First-principles data

crystal; symmetry; system; theory; remark; energy of substitution [eV]
monoclinic In4HgSeTe2; P2/m, no. 10; Ga_Hg, 1 in every 4 substituted; optB86b-vdW; doubtful: it includes the strain energy of another functional's geometry; 0.16